Computed values

| Crystal | Case | Method | Remark | Result |
|---|---|---|---|---|
| adsorbate-free Pd(111) | C atom (bonded to 2 H, C and S) of intact adsorbed EtSH, coverage 0.95 per nm² | PBEsol ΔSCF on r2SCAN+rVV10 geometries | its lab check passed, but had no case like this | C 1s core-level binding energy (CLBE, Fermi-level reference, aligned to one measured peak) 284.91 eV |
| clean (010) face of orthorhombic NiSi (Pnma, shortest axis b) | C atom (bonded to 3 H and C; one of 4 alike) of intact adsorbed Hf(NEtMe)4, coverage 0.44 per nm² | RPBE ΔSCF on r2SCAN+rVV10 geometries | its lab check passed, but had no case like this; the thin slab distorts; the surface is metastable, as it has a lower form; a charge-transfer final state, so the main line may lie higher | C 1s core-level binding energy (CLBE, Fermi-level reference, aligned to one measured peak) 285.97 eV |
| Ir(111)-(2×2) with 0.25 ML of O in fcc sites | C atom (bonded to O and Co; one of 4 alike) of intact adsorbed dicobalt hexacarbonyl tert-butylacetylene, coverage 0.98 per nm² | RPBE ΔSCF on r2SCAN+rVV10 geometries | its lab check passed, but had no case like this; at best metastable, as a reacted form is lower; a charge-transfer final state, so the main line may lie higher | C 1s core-level binding energy (CLBE, Fermi-level reference, aligned to one measured peak) 286.24 eV |
| amorphous InGaZnO4 with a surface OH density of 6.9 nm⁻² | C atom (in C8H19N2Ta; bonded to 2 H, N and C; one of 2 alike) of the adsorbed product of the step O-H* + O-Ta(NtBu)(NEt2)2* → (O)2Ta(NtBu)(NEt2)* + HNEt2 (earlier: Ta(NtBu)(NEt2)3 binds at O-H and loses NEt2 as HNEt2), coverage 0.86 per nm² | PBEsol ΔSCF on r2SCAN+rVV10 geometries | its lab check passed, but had no case like this; one small patch, and a learned potential made the glass; the surface is metastable, as it has a lower form; the product may have lower forms | C 1s binding energy (referenced to the vacuum level of the adsorbate-free surface, calibrated to one measured line) 289.83 eV |